r2SCAN run on La2Ir3Sb4 [Pnma] finished: average partial charge on lanthanum by Bader partitioning = 1.59 e, average partial charge on iridium by Bader partitioning = -1.19 e, average partial charge on antimony by Bader partitioning = 0.10 e
r2SCAN run on orthorhombic CuTiSnS4 [Imma, No. 74] finished: average partial charge on copper by Bader partitioning = 0.61 e, average partial charge on titanium by Bader partitioning = 1.79 e, average partial charge on tin by Bader partitioning = 1.54 e, average partial charge on sulfur by Bader partitioning = -0.99 e